{"formula": "gas-phase reaction WOF4(NH2Me) → WOF4 + MeNH2", "xc": "a collision-limit estimate on r2SCAN-D4//PBE0-D3(BJ)", "remark": "not checked against measurements", "log10(k∞,max/s⁻¹) at 200 °C": 5.5, "log10(k∞,max/s⁻¹) at 300 °C": 7.7, "log10(k∞,max/s⁻¹) at 400 °C": 9.1}
{"formula": "gas-phase reaction CH2 → CH + H", "xc": "a collision-limit estimate on ωB97M(2)//PBE0-D3(BJ)", "remark": "not checked against measurements", "log10(k∞,max/s⁻¹) at 200 °C": -31.2, "log10(k∞,max/s⁻¹) at 300 °C": -22.9, "log10(k∞,max/s⁻¹) at 400 °C": -17.1}
{"formula": "gas-phase reaction SiF3(OH) → SiF3 + OH", "xc": "a collision-limit estimate on CCSD(T)//PBE0-D3(BJ)", "remark": "not checked against measurements", "log10(k∞,max/s⁻¹) at 200 °C": -46.5, "log10(k∞,max/s⁻¹) at 300 °C": -35.3, "log10(k∞,max/s⁻¹) at 400 °C": -27.4}
{"formula": "gas-phase reaction AsH2(NHtBu) → AsH2 + NHtBu", "xc": "a collision-limit estimate on r2SCAN-D4//PBE0-D3(BJ)", "remark": "not checked against measurements", "log10(k∞,max/s⁻¹) at 200 °C": -5.9, "log10(k∞,max/s⁻¹) at 300 °C": -1.6, "log10(k∞,max/s⁻¹) at 400 °C": 1.5}
{"formula": "the gas-phase reaction Hf(NHMe)4 → Hf(NHMe)3 + NHMe", "xc": "a collision-limit estimate on ωB97M(2)//PBE0-D3(BJ)", "remark": "not checked against measurements", "log10(k∞,max/s⁻¹) at 200 °C": -26.4, "log10(k∞,max/s⁻¹) at 300 °C": -18.5, "log10(k∞,max/s⁻¹) at 400 °C": -12.9}
{"formula": "gas-phase reaction InMe2(vinyl) → InMe2 + vinyl", "xc": "a collision-limit estimate on ωB97M-V//PBE0-D3(BJ)", "remark": "not checked against measurements", "log10(k∞,max/s⁻¹) at 200 °C": -14.6, "log10(k∞,max/s⁻¹) at 300 °C": -8.8, "log10(k∞,max/s⁻¹) at 400 °C": -4.7}
{"formula": "gas-phase reaction MnCp(CO)2(thf) → MnCp(CO)(thf) + CO", "case": "thf: tetrahydrofuran", "xc": "a collision-limit estimate on ωB97M-V//PBE0-D3(BJ)", "remark": "not checked against measurements; unsure, as CCSD(T) disagrees; a ground state's spin is unsure", "log10(k∞,max/s⁻¹) at 200 °C": 7.3, "log10(k∞,max/s⁻¹) at 300 °C": 9.7, "log10(k∞,max/s⁻¹) at 400 °C": 11.3}
{"formula": "the gas-phase reaction Pt(dmae)2 → Pt(dmae) + dmae", "case": "dmae: 2-dimethylaminoethoxo", "xc": "a collision-limit estimate on PBE0-D3(BJ)", "remark": "not checked against measurements", "log10(k∞,max/s⁻¹) at 200 °C": -31.1, "log10(k∞,max/s⁻¹) at 300 °C": -21.6, "log10(k∞,max/s⁻¹) at 400 °C": -15.0}
{"formula": "gas-phase reaction Pt(iPrCp)2 → Pt(iPrCp) + iPrCp", "xc": "a collision-limit estimate on ωB97M-V//PBE0-D3(BJ)", "remark": "not checked against measurements", "log10(k∞,max/s⁻¹) at 200 °C": -15.9, "log10(k∞,max/s⁻¹) at 300 °C": -9.2, "log10(k∞,max/s⁻¹) at 400 °C": -4.6}
{"formula": "gas-phase reaction Ti(NMe2)3(OEt) → Ti(NMe2)2(OEt) + NMe2", "xc": "a collision-limit estimate on PBE0-D3(BJ)", "remark": "not checked against measurements", "log10(k∞,max/s⁻¹) at 200 °C": -13.6, "log10(k∞,max/s⁻¹) at 300 °C": -7.7, "log10(k∞,max/s⁻¹) at 400 °C": -3.6}
{"formula": "gas-phase reaction AsMe2 → AsMe + Me", "xc": "a collision-limit estimate on CCSD(T)//PBE0-D3(BJ)", "remark": "not checked against measurements", "log10(k∞,max/s⁻¹) at 200 °C": -9.6, "log10(k∞,max/s⁻¹) at 300 °C": -4.9, "log10(k∞,max/s⁻¹) at 400 °C": -1.6}
{"formula": "gas-phase reaction Zr(NMe2)3(OEt) → Zr(NMe2)3 + OEt", "xc": "a collision-limit estimate on ωB97M(2)//PBE0-D3(BJ)", "remark": "not checked against measurements", "log10(k∞,max/s⁻¹) at 200 °C": -34.7, "log10(k∞,max/s⁻¹) at 300 °C": -25.3, "log10(k∞,max/s⁻¹) at 400 °C": -18.7}